BaGeP2 (I-42d), (110) surface, 15.2 Å film by PBEsol -> theoretical band gap 0.7 eV
TiTaPt₂Cu₄ (Pmm2, No. 25) by EAM (force field) -> atomic volume 13 A^3/atom
tantalum phosphide (I4₁md, No. 109), (100) face, 5.0 Å thick layer by PBEsol -> E_surf 3.1 J/m2
SnGe7Se8 (Pm), Bi substituting for Ge (site 5 of 7), 1 in 14 by HSE06 -> theoretical widest DOS gap near the Fermi level EF 0.917 eV, theoretical E_gap (HOMO-LUMO) 0.000 eV
H₃OBr, neutral hydrogen vacancy in a sheet, calculated in a cell of 35 atoms by HSE06 (remark: doubtful) -> electron affinity 6.0 eV
HgZn4Se2S2Te (Pm) by PBEsol -> theoretical band gap 0.0 eV
In₃Al₄P₆As (Cm, No. 8), neutral indium vacancy (site 2 of 3), pure-element reservoirs, 42-atom supercell by r2SCAN -> E_form 4.6 eV
ScPdGa₄ (P2₁/m, No. 11), neutral palladium vacancy, calculated in a cell of 24 atoms by r²SCAN+SOC -> average DOS within approximately ±0.4 eV of the Fermi level 0.316 states/eV per atom
IrNiCu₄Ag (Cm, No. 8) by vdW-DF-C09 (remark: doubtful: it includes the strain energy of another functional's geometry) -> ΔEf 0.2 eV atom⁻¹
Zr₆AuGa (Pm3̄, No. 200), neutral helium at an interstitial site, calculated in a cell of 32 atoms by r2SCAN -> largest atomic shift in the host crystal 0.159 Å
BiSb3S3Te3 (Pm), sheet, 2 layers by LDA (remark: doubtful) -> valence band maximum below the vacuum level 5.2 eV
Mg₂NiO₃ (P3̄m1, No. 164), (112̄0) face, 6.0 Å thick layer by HISS -> total magnetic moment per atom 0.3 Bohr magnetons per atom
CaAl2Se4 (I422), (100) surface, 14.9 Å film by mTASK -> valence band maximum below the vacuum level 6.6 eV
KRbU₂O₆ (Fm3̄m, No. 225) by PBEsol -> aggregate compressional wave velocity VP 5.699 km s⁻¹, polycrystalline transverse sound velocity 3.120 km s⁻¹, Debye temperature from elastic wave velocities 412.1 K
In3GaSe3S (Pmc21), sheet, 2 layers by r²SCAN-L (remark: doubtful) -> electron affinity 4.4 eV
tetraberyllium boride (P4/nmm, No. 129), neutral beryllium vacancy (11-fold site), B-rich case, periodic cell with 40 atoms by LAK (remark: doubtful: it includes the strain energy of another functional's geometry) -> E_form 1.0 eV
Rh2AgSn4 (R-3m) by PBEsol -> bulk modulus B 104 GPa
Y₅Ge₃ (P6₃/mcm, No. 193), scandium substituting for germanium, 8.33% Sc doping by r2SCAN -> average DOS within approximately ±0.4 eV of the Fermi level 0.704 states/eV per atom
InAl₂B₂As₅ (Cm, No. 8), (010) face, 5.6 Å thick layer by BEEF-vdW -> electron affinity 5.0 eV
Ga6P4SbAs (C222), neutral As-on-P antisite (site 2 of 2), 48-atom cell, from the pure elements by OFR2 (remark: doubtful: it includes the strain energy of another functional's geometry) -> E_form 0.0 eV
Cr₃N₂, (0001)-oriented film, thickness ≈ 7 Å, C substituted for the outermost N by BLYP -> vacuum work function 5.7 eV
trimanganese silicide (Pmmn, No. 59), (001) face, 4.2 Å thick layer by HSE06 (remark: doubtful: the cells may differ in a second way, such as a distortion that only some of them made, so their differences needn't come from the stated change) -> average DOS within approximately ±0.2 eV of the Fermi level 0.346 states/eV per atom, spin polarization near the Fermi level 25.47 %, highest spin moment of any atom 3.934 Bohr magnetons
thenardite-type cadmium orthosilicate, (001) face, 11.8 Å thick layer by r2SCAN -> electron affinity 5.1 eV
Nb₃Mo₂CrC₂N₄ (Cm, No. 8) by HSE06 (remark: doubtful) -> ΔE_mix vs. C2/m Nb₃Mo₂CrN₆ and C2/m Nb₃Mo₂CrC₆ -8.599 meV atom⁻¹